optB88-vdW//r²SCAN+rVV10 gives trimethylgallium adsorbed on a full inhibitor layer of (dimethylamino)trimethylsilane (bound by SiMe3(NMe2) + H* → SiC3H9* + C2H7N; 2.8 per nm²), less one molecule per cell, on amorphous SiO2 with 4.1 OH/nm² (surface cell area 1.45 nm²) (remark: not checked against measurements; one patch of a glass that a learned potential made; the slab has a lower form) an adsorption energy of the intact molecule, negative when bound of -0.69 eV.